Task: estimate the transition-state theory on rev-vdW-DF2//r2SCAN+rVV10 result for the reaction Ru(EtCp)* + H2 → RuH* + EtCpH on β-Si3N4(0001) with 6.0 OH and 6.0 NH per nm², carrying the product of O-H* + Ru(EtCp)(dmpd) → O-Ru(EtCp)* + Hdmpd (10 Pa gas pressure, 1.50 nm² cell) (remark: not checked against measurements; a lower path may exist; includes a rearrangement of the surface; the reference surface relaxed to a lower form; the slab has a lower form; with estimated vibrations).
Answer: log10 of the rate constant from the adsorbed state in s⁻¹ at 250 °C -1.4